Formula; Space group; Functional; Result
LaInF₆; Fm3̄m, No. 225; r²SCAN; cell volume per atom 21.4 Å³ per atom
C4H5N3S; P-1; r2SCAN+rVV10; "Vzz(S) -22.0 ×10²¹ V/m²; asymmetry parameter of the electric field gradient at S 0.80; S quadrupolar coupling constant CQ (absolute value) 37.0 MHz; highest S NQR frequency 20.4 MHz"